chalcopyrite AISe (#122), (101)-oriented surface, terminated by Ag over Se and Ag, from the bulk band edges / r2SCAN+rVV10 / electron affinity: 5.16 eV
AlTa3N4 (Pm-3m), (110) surface, ending in half a plane of Ta2N2 over AlTaN2 / r2SCAN / tensile surface stress averaged over directions: 5.9 N/m
Sr2CoN2 (I4/mmm), (001) surface, ending in Sr over N, from the bulk band edges / r2SCAN / electron affinity: 1.57 eV
Sr₆Y₂Al₄O₁₅ (#5), vacant O site, Wyckoff 4c, x = 0.07, y = 0.61, z = 0.69 / HSE06 (remark: further charges may be stable; From another starting structure this defect rearranged the whole cell, so a lower form exists, its energies are upper limits, and its levels may be wrong) / transition level above valence band (+2/+1): 2.94 eV / transition level below conduction band (+2/+1): 2.79 eV / transition level above valence band (+1/0): 3.65 eV / transition level below conduction band (+1/0): 2.07 eV
bismuth vanadium tetraoxide (#60), vanadium antisite on the Bi site / r2SCAN with HSE06 band edges (remark: further charges may be stable) / unpaired electrons (charge +2): 0.00 / unpaired electrons (charge +1): 1 / unpaired electrons (charge 0): 2 / unpaired electrons (charge -1): 3
Lu2Si2O7 (C2/m), P on Si's site, in the growth that favours it most / r2SCAN with HSE06 band edges / formation energy with Fermi level at valence band top (charge +1): -3.15 eV / formation energy with Fermi level at valence band top (charge -1): 7.42 eV
CuNb₃O₈ (#14), N dopant on an O site, site 4e, (x, y, z) = (0.35, 0.6, 0.54), μ limit with the lowest defect E_form / r2SCAN with HSE06 band edges / formation energy with Fermi level at valence band top (charge 0): 3.58 eV / formation energy with Fermi level at valence band top (charge -1): 3.62 eV
Y2WO6 (P212121), Y vacancy, site 4a at 0.02 0.1 0.47 / r2SCAN with HSE06 band edges / transition level above valence band (-2/-3): 2.12 eV / transition level below conduction band (-2/-3): 2.87 eV
B-Nb2O5 (C2/c), Si on Nb's site / DD-RSH-CAM / transition level above valence band (+3/-1): 2.47 eV / transition level below conduction band (+3/-1): 2.43 eV
LiNbO3-type magnesium metastannate, vacant O site / r2SCAN with HSE06 band edges (remark: further charges may be stable) / zero phonon line (hole capture at charge +1): 2.59 eV / relaxation energy (hole capture at charge +1): 1.07 eV / mean phonon energy (hole capture at charge +1): 48 meV / lower bound on the Huang Rhys factor (hole capture at charge +1): 22.4 / classical barrier to nonradiative capture (hole capture at charge +1): 0.54 eV / emission peak if radiative (hole capture at charge +1): 1.52 eV
BeCdSn₂P₄ (#82), (121)-oriented surface, terminated by a half-occupied layer of P over Sn / r2SCAN / mean surface energy: 0.82 J/m² / empty surface states below conduction bottom: 0.38 eV / mean tensile surface stress averaged over directions: 1.1 N/m
LaCoB₃O₇ (#67), (221)-oriented surface, terminated by 2 O over B, from the bulk band edges / HSE06 / ionization potential: 6.63 eV
La₂ScAlO₆ (#14), N dopant on an O site, site 4e, (x, y, z) = (0.33, 0.23, 0.04), μ limit with the lowest defect E_form / r2SCAN with HSE06 band edges (remark: further charges may be stable) / formation energy with Fermi level in mid gap: 1.19 eV
MgB4 (Pnma), Mg vacancy, in the growth that favours it most / r2SCAN with HSE06 band edges (remark: further charges may be stable) / formation energy with Fermi level at valence band top (charge -2): 0.98 eV
BaCuSF (P4/nmm), Pm on Cu's site / DD-RSH-CAM (remark: 4f levels left out) / transition level above valence band (+2/+1): 2.33 eV / transition level below conduction band (+2/+1): 1.42 eV / transition level above valence band (+1/0): 3.16 eV / transition level below conduction band (+1/0): 0.59 eV / transition level above valence band (0/-1): 3.17 eV / transition level below conduction band (0/-1): 0.58 eV
neodymium iron borate (#155), (10-11)-oriented surface, terminated by O over O and Fe, from the bulk band edges / HSE06 (remark: 4f levels left out) / ionization potential: 8.21 eV